DFT results

NaN$_{3}$ [R$\bar{3}$m], (10$\bar{1}$0) slab, t$_{film}$ = 6.3 Å
functional: HSE06
avg. NN distance r$_{NN}$: 1.448 Å
geometric slab thickness excluding atomic radii: 7.482 Å
minimum atomic pair distance r$_{min}$: 1.157 Å

AuSrAs [P$\bar{6}$m2], point defect Cu$_{\mathrm{Au}}$ (site 2 of 2), 1 in every 12 substituted
functional: PBEsol
density of electronic states g(E) within roughly 0.4 eV on either side of the Fermi level: 0.182 states/eV per atom

V$_{6}$NbTa$_{3}$Si$_{6}$ [Amm2]
functional: r²SCAN
a-axis lattice constant: 4.889 Å
lattice parameter b: 12.91 Å
length of lattice vector c: 7.113 Å

CoMn$_{3}$ [P6$_{3}$/mmc], (0001) slab, t$_{film}$ = 5.8 Å
functional: LDA
remark: doubtful: it includes the strain energy of another functional's geometry
surface energy γ: 5.37 J m-2

ZnMgSi$_{2}$P$_{4}$ [I$\bar{4}$], point defect Be$_{\mathrm{Mg}}$, 1 in every 5 substituted
functional: PBEsol
substitution energy: 0.25 eV

BiPd$_{4}$As$_{3}$ [Imm2]
functional: HSE06
remark: doubtful: it includes the strain energy of another functional's geometry
formation energy: -0.43 eV per atom

Ba4Ta2O9 [P63/m], Ru substituting for Ta, 1 in 4
functional: r²SCAN
net μ$_{spin}$ per cell: 3 μB

Cu$_{2}$Y$_{2}$Ge [C2/m]
functional: r²SCAN
calculated bandgap energy: 0.00 eV

Mo3Re2S10 [Cm], sheet, 2 layers
functional: r2SCAN+D3(BJ)
remark: doubtful: the gap is so narrow that the bands may be crossed or inverted
calculated bandgap energy: 0.10 eV

GeBiTe$_{3}$ [P$\bar{1}$], point defect P$_{\mathrm{Ge}}$, 1 in every 6 substituted
functional: PBEsol
a-axis lattice constant: 4.230 Å
lattice parameter b: 6.078 Å
length of lattice vector c: 11.94 Å
avg. dopant–NN distance (6 neighbors): 2.878 Å
ΔV$_{atom}$/V$_{atom}$: 0.160 %

BeTlBr3 [C2/m], (001) surface, 5.4 Å film
functional: r2SCAN+rVV10
surface energy γ: 0.13 J m-2

Ga$_{7}$N$_{2}$P$_{2}$As$_{3}$ [P1], neutral point defect V$_{\mathrm{Ga}}$ (site 4 of 7), relative to the pure elements, supercell of 28 atoms
functional: r²SCAN
remark: doubtful
ΔE$_{f}$: 3.18 eV